Simulation summary

[PET-OMat-S (machine-learned potential)] Ni4Pt5 (I4/mmm), (110) face, 22.7 Å thin film: specific surface energy = 1.97 J/m²
[DFT-HSE06] Cd3HgS3Se (Amm2), P(Se), 1/4 substitution: calculated width of the largest electronic gap close to E_F = 0.967 eV
[DFT-PBEsol] Sc8Ta (I4/mmm), neutral H interstitial, 27-atom cell: mean density of states in a window of roughly ±0.4 eV centred on E_F = 1.431 states/eV per atom
[DFT-HSE06] AlCTi2 (R3m), (11-20) face, 4.5 Å thin film: mean density of states in a window of roughly ±0.2 eV centred on E_F = 0.539 states/eV per atom
[HSEsol+SOC] LaRu3Ta2 (P4/mmm): calculated E_g = 0.00 eV
[DFT-PBEsol] Pt3VZn2, thin (110)-oriented layer, film thickness ca. 8 Å, Miller indices {110} in the underlying tetragonal lattice, Au substitution at the outermost Pt positions: vacuum work function = 4.90 eV
[DFT-HSE06] Fe3MnSi4 (R3), Ge(Si) (next to 6 Fe, 1 Mn and 6 Si), 1/16 substitution (remark: doubtful): substitution energy E_sub = 0.44 eV
[PBEsol+DMFT] Cu2MnSiS4 (Pmn21), Sb substituting for S (site 2 of 3), 1 in 16: largest local d moment surviving at long times in the paramagnet = 4.777 Bohr magnetons, largest instantaneous d-shell magnetic moment = 4.801 Bohr magnetons
[r²SCAN+D3(BJ)] Mo3S5Se3Sn (P3m1), Se(Mo)[0] (next to 6 S), 36-atom host supercell (remark: doubtful): total spin magnetic moment of the cell = 0.184 Bohr magnetons, largest atomic spin magnetic moment = 0.078 Bohr magnetons
[HSE12] Ba2LaO6Ru (R-3), Ca(Ba), 1/6 substitution (remark: not the ground state): calculated width of the largest electronic gap close to E_F = 2.905 eV, calculated HOMO-LUMO energy gap ΔE_HL = 2.905 eV, total spin magnetic moment of the cell = 9 Bohr magnetons, largest atomic spin magnetic moment = 1.948 Bohr magnetons
[PET-OMat-S (machine-learned potential)] Al8MoNiTaTi (P3m1): B_0 = 128 GPa
[DFT-r2SCAN] NbVCu2Ge4 (P4mm), Ta substituting for V, 1 in 4: mean density of states in a window of roughly ±0.4 eV centred on E_F = 0.264 states/eV per atom
[DFT-PBEsol] Co5V3 (Cmmm): mean atomic volume = 10.9 Å³ per atom
[GAM] tantalum disulfide (R-3m), Na(Ta), 1/8 substitution: mean density of states in a window of roughly ±0.4 eV centred on E_F = 0.387 states/eV per atom
[PBEsol0] AgF6KZr (P312), Br(F), 8.33% Br substitution: calculated width of the largest electronic gap close to E_F = 5.473 eV, calculated HOMO-LUMO energy gap ΔE_HL = 5.473 eV
[MACE-MPA-0 (machine-learned potential)] NiSn5Y3 (P-62m) (remark: doubtful: the cell is unstable against strain in DFT): G_Hill = 10.57 GPa, VRH Young's modulus = 30.03 GPa, C11 = 76.81 GPa, C12 = 73.81 GPa, C13 = 38.74 GPa, C33 = 109.5 GPa